Computed values

r2SCAN+U gives KFeMo2O8 (#164) a largest local moment of 4.05 μ_B, a magnetization of 0.00 T and a lowest energy among non-FM spin configurations, referenced to FM of -1 meV per magnetic atom.
r²SCAN gives ScPd2In4 (#123) a shear modulus μ of 40 GPa and a tensile modulus of 106 GPa.
HSE gives ordered Mg0.5Zn0.5Se (#160) a calculated VBM–CBM gap of 2.7 eV.
r²SCAN predicts that a neutral missing Pd atom in Ca2PdAl3 (#8) has a net magnetic moment of the vacancy supercell relative to the pristine supercell of 0.00 μ_B.